Simulation summary

| Formula | Space group | Case | Method | Remark | Computed band gap [eV] |
|---|---|---|---|---|---|
| GaAl4P5 | Imm2 | -0.5% uniaxial strain along [010] | PBE0@PBE | - | 2.86 |
| Sn2SiGeO8 | Pm | - | HSE06@PBE | - | 2.96 |
| Ge3SiO8 | C2/m | -2.4% uniaxial strain along [100] | hybrid DFT (HSE06) | - | 4.43 |
| HgZn2O3 | R3 | +2.4% biaxial strain in the (0001) plane | vdW-DF-C09 | - | 0.00 |
| YInGa4Al2N8 | Cm | - | RPBE | - | 1.78 |
| barium hexafluorostannate | R-3 | -0.75% biaxial strain in the (0001) plane | HSE06@PBE | - | 7.74 |
| AgAu3S2 | C2/m | - | HSE06@PBE | - | 0.93 |
| Ti2GaAl | Cmmm | - | DFT-PBE | - | 0.00 |
| Ba2LaNbO6 | C2/m | - | DFT-PBE | - | 3.13 |
| K2Sn2Se5 | C2/c | at 1.5 GPa | DFT-PBEsol | - | 0.93 |
| PZT 50/50 | P4mm | - | hybrid DFT (HSE06) | - | 3.52 |
| TaVO5 | I4mm | - | LDA+U | - | 0.21 |
| ZrTi2MoN4 | R3m | at 3 GPa | SCAN | - | 0.00 |
| TiGe | F-43m | - | hybrid DFT (HSE06) | doubtful: the step to a band edge, which was taken from another method's bands, may not hold here | 0.65 |
| AuCr2CoO4 | C2/m | - | DFT-PBE | - | 0.00 |
| BaSrHfTiO6 | Pmm2 | - | B3LYP | - | 4.47 |